Calculated properties

LAK on r2SCAN geometries run on amorphous form of InGaZnO4, Ga atom (bonded to 4 O; 3.75 Å from the defect) at an O vacancy (charge +2; the missing O was bonded to 2 In, 1 Ga and 1 Zn; nearest metals Zn at 2.5 Å, In at 2.5 Å, Ga at 2.7 Å, In at 2.8 Å and Zn at 3.1 Å) (remark: such values missed their lab check; a learned potential made the glass) finished: ⁷¹Ga quadrupolar coupling constant C_Q = -19.3 MHz
HSE06 on r2SCAN geometries run on amorphous InGaZnO_x (In/Ga/Zn molar ratio 1/2/1), Ga atom (bonded to 4 O; 3.64 Å from the defect) at an O vacancy holding two H (charge 0; as two H on metals; the missing O was bonded to 1 Ga and 3 Zn; nearest metals Zn at 1.7 Å, Zn at 1.9 Å, Zn at 1.9 Å, Ga at 2.4 Å and In at 3.5 Å) (remark: such values missed their lab check; a learned potential made the glass; includes a lasting rearrangement of the glass) finished: ⁷¹Ga quadrupolar coupling constant C_Q = 11.9 MHz
r2SCAN run on amorphous In-Ga-Zn oxide (In:Ga:Zn = 1:3:2), Ga atom (bonded to 4 O; 3.72 Å from the defect) at interstitial H (charge -1; as H on metal; nearest metals Zn at 1.7 Å, Zn at 1.7 Å, Ga at 2.8 Å, Ga at 3.0 Å and Ga at 3.4 Å) (remark: such values missed their lab check; a learned potential made the glass; usually not the lowest form at this charge) finished: ⁷¹Ga quadrupolar coupling constant C_Q = -6.8 MHz, EFG asymmetry parameter η = 0.52
HSE06 on r2SCAN geometries run on amorphous Ga2O3, Ga atom (bonded to 5 O; 3.58 Å from the defect) at an O vacancy holding one H (charge -1; as H on metal; the missing O was bonded to 3 Ga; nearest metals Ga at 1.3 Å, Ga at 1.6 Å, Ga at 2.6 Å, Ga at 3.5 Å and Ga at 3.5 Å) (remark: such values missed their lab check; a learned potential made the glass; metals trap two of the electrons, and in HSE06 such forms are almost never as stable as charge +1) finished: ⁷¹Ga quadrupolar coupling constant C_Q = -11.6 MHz